Computed values

VASP (PBEsol) predicts that GaSb (dopant: Ge, doping density: 10^18.5/cm³, growth: 700 °C at anion share 0) (remark: in holes, at the solubility limit) has a doping limit in cm⁻³ (log10) of 20.71.